DFT results

At the r²SCAN+rVV10 level, a 5-layer-thick WS$_2$ film stacked AbA-CaC-AcA-CaC-AbA (registry given bottom first, anions in caps) shows a spacing between the facing atomic planes of layers 1 and 2 (from the bottom) of 3.128 Å, a spacing between the facing atomic planes of layers 2 and 3 (from the bottom) of 3.127 Å, a spacing between the facing atomic planes of layers 3 and 4 (from the bottom) of 3.127 Å and a spacing between the facing atomic planes of layers 4 and 5 (from the bottom) of 3.128 Å. At the HISS level, near-interfacial V_O in an amorphous Al$_2$O$_3$/In$_3$GaZn$_2$O$_8$ bilayer, both layers amorphous (0.4 Å into the amorphous Al2O3 from interface 1, total charge +2, reaction: H in the O vacancy + H on a nearby anion → the vacancy + H2) (remark: one path at one site in one model; may include a change elsewhere in the stack; not checked against measurements) shows a forward barrier of 1.30 eV, a reverse barrier of 1.27 eV and a reaction energy (final less initial state) of 0.03 eV. According to PBE0-D3(BJ)//ωB97X-D3(BJ), gaseous Ti(SMe)4 (name: tetrakis(methanethiolato)titanium) (remark: not checked against measurements) has a vertical ionization energy of 8.39 eV, an adiabatic ionization energy (the cation is rearranged) of 7.84 eV, a vertical electron affinity of 1.44 eV, an adiabatic electron affinity of 2.03 eV and an anion vertical detachment energy of 2.36 eV. According to rev-vdW-DF2, NO adsorbate on a clean RuAl(110) substrate (adsorbed as the whole molecule, 1.00 per square nanometre) (remark: at best metastable, as a reacted form is lower in r2SCAN+rVV10) has a shortest bond from adsorbate N to surface Ru of 1.77 Å. According to hybrid DFT (HSE06), an O atom (bonded to 3 Al at 1.77 to 1.85 Å; 2.4 Å from the defect's centre; 3.7 Å into the amorphous Al2O3 from the interface) at an O vacancy (charge 0; 3.1 Å into the amorphous Al2O3 from the interface) in a stack of amorphous Al$_2$O$_3$ capped with amorphous ZrO$_2$ (remark: one small model of the interface; includes a wider rearrangement of the stack) has an intrinsic-atomic-orbital (IAO) charge of O (ground state) of -0.89 e. According to CCSD(T)//ωB97X-D3(BJ), dissociative electron attachment to gas-phase IrH$_2$F yielding IrH$_2$⁻ + F (remark: not checked against measurements; a ground state's spin is unsure) has a thermochemical threshold energy at 0 K of 2.93 eV. At the transition-state theory on HSE06-D3(BJ)//r²SCAN+rVV10 level, the reaction SiHCl* → Si* + HCl(g) (elimination from an adsorbed fragment; the group's Cl leaves with one of its own H atoms) bridging the two atoms of one dimer (Ge and Ge) on otherwise hydrogen-terminated Si(001) 2x1 surface whose outermost substrate layer is Ge (lateral cell area of 2.36 nm²) (remark: not checked against measurements) shows a log10 of the rate constant of crossing the barrier in s⁻¹ (400 °C) of -5.4, a log10 of the rate constant of crossing the barrier in s⁻¹ (600 °C) of -1.0, a log10 of the rate constant of crossing the barrier in s⁻¹ (800 °C) of 1.8 and a log10 of the rate constant of crossing the barrier in s⁻¹ (1000 °C) of 3.7. According to rev-vdW-DF2, the reaction Ru(C2H5)Cp(CO)2* → Ru(C2H5)Cp(CO)* + CO* on Ru(0001) (remark: this method missed its lab check) has an activation barrier from the adsorbed reactant of 0.13 eV and an energy of the transition state relative to the gas-phase reactant of -2.68 eV.